rev-vdW-DF2 gives adsorbed CH2CNCCH2 on Co/Si-terminated CoSi2(110) a d_min(C–Co), adsorbate C to surface Co of 2.05 Å, a d_min(C–Si), adsorbate C to surface Si of 1.90 Å, a d_min(N–Si), adsorbate N to surface Si of 1.84 Å, a C–H bond distance in the adsorbate of 1.09 Å, a maximum C–C bond distance in the adsorbate of 1.41 Å and a longest C-N bond length in the adsorbate of 1.45 Å.